r²SCAN predicts that AlSiCN (Pmn21) has a density of 3.24 g/cm³ and a cohesive energy of 6.08 eV/atom.